{"compound": "tetragonal La5GeSe4", "space_group": "No. 87", "system": "neutral La-site vacancy (V_La) (next to 2 Ge and 4 Se), 30-atom supercell, elemental reference states", "method": "LDA", "remark": "doubtful: it includes the strain energy of another functional's geometry", "E_form [eV]": 3.64}
{"compound": "Cu2HfS2Se", "space_group": "C2/m", "method": "WC", "remark": "doubtful: it includes the strain energy of another functional's geometry", "formation energy from the elements [eV/atom]": -0.84}
{"compound": "tetragonal CaZrMn4Si4", "space_group": "No. 123", "method": "PBEsol", "cell parameter a [Å]": 3.777, "cell length c [Å]": 10.31}
{"compound": "trigonal Mo2C", "space_group": "No. 162", "system": "(10-10) facet, 9.0 Å thick film", "method": "r2SCAN", "electronic density of states near the Fermi level (within about 0.2 eV) [states/eV per atom]": 0.780}
{"compound": "tetragonal BeZn4S5", "space_group": "No. 119", "method": "mBEEF", "directional harmonic mean hole mass ⟨1/mh*⟩⁻¹ [m_0]": 0.475}
{"compound": "orthorhombic Rb2Hg4ScAlTe8", "space_group": "No. 16", "method": "MACE-MPA-0 (machine-learned potential)", "polycrystalline shear wave velocity [km s⁻¹]": 1.018, "ΘD (elastic) [K]": 97.88}
{"compound": "cubic Ta3Ru", "space_group": "No. 223", "system": "neutral Ta-site vacancy (V_Ta), 32-site supercell", "method": "r2SCAN", "electronic density of states near the Fermi level (within about 0.4 eV) [states/eV per atom]": 0.678}
{"compound": "orthorhombic NiAuSn2", "space_group": "No. 59", "method": "SCAN+rVV10", "remark": "doubtful: it includes the strain energy of another functional's geometry", "formation energy from the elements [eV/atom]": -0.18}
{"compound": "hexagonal Y3InN2", "space_group": "No. 194", "system": "Bi on the Y site (Bi_Y) (3-fold site), 1/18 substitution", "method": "vdW-DF3-opt2", "electronic density of states near the Fermi level (within about 0.4 eV) [states/eV per atom]": 0.362}
{"compound": "tetragonal Ca2PdZn7", "space_group": "No. 115", "system": "neutral B at an interstitial site (B_i), 30-site supercell", "method": "r2SCAN+SOC", "electronic density of states near the Fermi level (within about 0.4 eV) [states/eV per atom]": 0.397}
{"compound": "TaNb2Mo5", "space_group": "I4/mmm", "system": "(100) surface, 6.7 Å film", "method": "r2SCAN", "mean nearest-neighbor separation [Å]": 2.711, "distance between the top and bottom atomic planes of the slab [Å]": 4.507, "closest atom–atom distance [Å]": 2.649}
{"compound": "orthorhombic Ti6MoCo5", "space_group": "No. 71", "system": "(0 0 1) facet, 6.3 Å thick film", "method": "r2SCAN", "remark": "doubtful", "total magnetic moment per atom [μB per atom]": 0.11}
{"compound": "monoclinic MgTl2Cl4", "space_group": "No. 12", "system": "(1 1 0) facet, 10.8 Å thick film", "method": "HSE06", "calculated energy band gap [eV]": 4.59}
{"compound": "TiMo2Al2", "system": "(100) film, about 10 Å thick (on the ordered crystal's own axes), with Ge for the outermost Al", "method": "r2SCAN", "electronic density of states near the Fermi level (within about 0.2 eV) [states/eV per atom]": 0.671}
{"compound": "rhombohedral Ga3AlN4", "space_group": "No. 160", "system": "(11-20) facet, 7.9 Å thick film", "method": "r2SCAN+D4", "specific surface energy [J/m²]": 2.39}
{"compound": "rhombohedral VInO3", "space_group": "No. 161", "method": "HSEsol", "total magnetic moment per atom [μB per atom]": 0.40}
{"compound": "monoclinic Ta2Mo2WCrN6", "space_group": "No. 8", "method": "PBEsol", "calculated energy band gap [eV]": 0.00}
{"compound": "tetragonal Fe2Ir3Zn", "space_group": "No. 123", "system": "(1 0 1) facet, 7.8 Å thick film", "method": "PBEsol+DMFT", "largest paramagnetic-state d-shell local moment at long times [μB]": 2.543, "max. instantaneous d moment [μB]": 2.792}
{"compound": "monoclinic In3Ga2AlP6", "space_group": "No. 6", "system": "neutral In-site vacancy (V_In) (site 3 of 3), 24-site supercell", "method": "PBEsol", "remark": "doubtful: the moment doesn't fit the electron count, so bands are partly filled on this k-mesh", "calculated maximum gap around the Fermi energy [eV]": 0.815, "calculated E_LUMO − E_HOMO [eV]": 0.000}
{"compound": "orthorhombic NbNi4", "space_group": "No. 74", "system": "(0 0 1) facet, 6.1 Å thick film", "method": "r2SCAN", "electronic density of states near the Fermi level (within about 0.2 eV) [states/eV per atom]": 1.106}
{"compound": "ZrTi3Se8", "system": "sheet", "method": "SCAN+rVV10", "E_vac − E_CBM [eV]": 5.46}
{"compound": "monoclinic RbBS3", "space_group": "No. 14", "system": "(0 0 1) facet, 8.4 Å thick film", "method": "HSE06", "ionisation energy [eV]": 5.38}
{"compound": "monoclinic Ba3In4Ge2", "space_group": "No. 12", "system": "(0 1 0) facet, 7.1 Å thick film", "method": "PET-OMat-S (machine-learned potential)", "specific surface energy [J/m²]": 0.53}
{"compound": "cinnabar CdTe", "space_group": "No. 152", "system": "Sc on the Cd site (Sc_Cd), 1/12 substitution", "method": "TM", "remark": "doubtful: it includes the strain energy of another functional's geometry", "substitutional energy [eV]": -0.74}